{"formula": "amorphous HfO2 with 6.7 OH per nm²", "case": "reaction C8H17S* + H* → OctSH at a full inhibitor layer of 1-octanethiol (bound by OctSH + OH* → C8H17S* + H2O; 4.2 per nm²), 1.19 nm² cell", "xc": "transition-state theory on HSE06-D3(BJ)//r²SCAN+rVV10", "remark": "r2SCAN+rVV10 missed its lab check on layers' densities and losses; one patch of a glass that a learned potential made; the loss may only thin the layer", "common logarithm of the net per-site reaction rate in s⁻¹ at 150 °C, competition from other reactions ignored": 4.2, "common logarithm of the net per-site reaction rate in s⁻¹ at 250 °C, competition from other reactions ignored": 7.2, "common logarithm of the net per-site reaction rate in s⁻¹ at 350 °C, competition from other reactions ignored": 8.8, "common logarithm of the net per-site reaction rate in s⁻¹ at 450 °C, competition from other reactions ignored": 9.6}
{"formula": "bare (110) face of tungsten", "case": "AlCl3 adsorbed on a full inhibitor layer of aniline (bound by aniline → C6H6N* + ½ H2; 2.7 per nm²), less one molecule per cell,, 1.48 nm² cell", "xc": "transition-state theory on rev-vdW-DF2//r²SCAN+rVV10", "remark": "not checked against measurements; with estimated vibrations", "kB T² d ln k_des/dT for molecular desorption at 250 °C [eV]": 2.97, "log10 of the first-order rate constant for molecular desorption in s⁻¹ at 150 °C": -18.7, "log10 of the first-order rate constant for molecular desorption in s⁻¹ at 250 °C": -11.9, "log10 of the first-order rate constant for molecular desorption in s⁻¹ at 350 °C": -7.3}
{"formula": "clean TiN(100)", "case": "GaCl3 adsorbed on a full inhibitor layer of butanethiol (bound by BuSH → C4H9S* + ½ H2; 5.6 per nm²), less one molecule per cell,, 1.78 nm² cell, gas at 10 Pa", "xc": "transition-state theory on optB88-vdW//r²SCAN+rVV10", "remark": "not checked against measurements; the reference layer relaxed to a lower form; with estimated vibrations", "log10 θeq of the intact molecule at 250 °C, neglecting reactions": -7.3}
{"formula": "methylated amorphous SiO2 with 2.8 Si-CH3/nm² and 1.4 OH/nm² (model of SiOCH)", "case": "reaction O-H* + Si(OH)(OtBu)3 → O-Si(OH)(OtBu)2* + tBuOH (Si(OH)(OtBu)3 = tris(tert-butoxy)(hydroxy)silane) at a full inhibitor layer of (dimethylamino)trimethylsilane (bound by SiMe3(NMe2) + H* → SiC3H9* + C2H7N; 0.7 per nm²), 1.45 nm² cell", "xc": "r²SCAN+rVV10", "remark": "one patch of a glass that a learned potential made; the slab may have a lower form", "d_short(H-O) of the reacting pairs at the TS [angstrom]": 1.02, "longer reacting H-O distance at the transition state [angstrom]": 1.50, "d_short(Si-O) of the reacting pairs at the TS [angstrom]": 1.80, "longer reacting Si-O distance at the transition state [angstrom]": 2.07}